* niggliite (PtSn), +1% uniaxial strain along [11-20]: WC computed band gap 0.00 eV [experimental value: unstrained PtSn (B8_1, P63/mmc): band gap = 0 eV (a metal, no gap)]
* ordered Hf$_{0.5}$Ti$_{0.5}$N (P-6m2): PET-OMAD-S (machine-learned potential) volume 10.3 Å³/atom
* Bi$_{2}$ScSbSe$_{2}$Te$_{4}$, nanosheet: DFT-PBE (remark: doubtful) ionization potential 5.45 eV
* macedonite (PbTiO$_{3}$), -1.6% uniaxial strain along [110]: HSEsol computed band gap 2.88 eV
* Co$_{2}$PF (R-3m): DFT-PBEsol volume 10.1 Å³/atom
* Sr$_{2}$ZrRuO$_{6}$ (P4/mbm), -1% uniaxial strain along [110]: DFT (LDA) lattice constant a 5.511 Å, lattice constant c 8.104 Å, density 6.256 g/cm³, mean distance to the nearest neighbour 2.095 Å, shortest distance from Zr to its first shell of neighbours 2.027 Å, longest distance from Zr to its first shell of neighbours 2.068 Å
* Hf$_{2}$WTaO$_{8}$ (Cmmm): DFT-PBE (remark: doubtful: it includes the strain energy of another functional's geometry) formation energy -2.67 eV/atom
* cubic BaZrO$_{3}$, +1.5% shear strain between [001] and [110]: optB88-vdW hole mass (harmonic mean over directions) 1.226 m_e, energy relative to the unstrained cell 0.940 meV/atom, shear stress 1.328 GPa
* In2GaAlAs4 (Pmm2), -0.8% biaxial strain in the (100) plane: DFT-PBEsol volume 25.1 Å³/atom
* Ge (P4$_{3}$2$_{1}$2): Tersoff (force field) bulk modulus 33 GPa [experimental value: bulk modulus = 76 GPa (Ge-III, st12, pressure derivative fixed at 5, compression)]
* La$_{3}$LuO$_{6}$ (Cm): DFT (LDA) computed smallest direct gap 3.873 eV
* La$_{2}$Ag$_{3}$Au$_{3}$Al$_{4}$ (Amm2), on the lattice of La2Ag3Cu3Al4: DFT-PBEsol computed band gap 0.00 eV